Task: estimate the GGA-PBEsol result for N diffusion along the Σ7 (321)[-111] symmetric tilt grain boundary in bcc Mo (remark: the same calculation in r2SCAN missed its lab check).
Answer: solute segregation energy from the preferred site in bulk molybdenum (negative for binding) -1.71 eV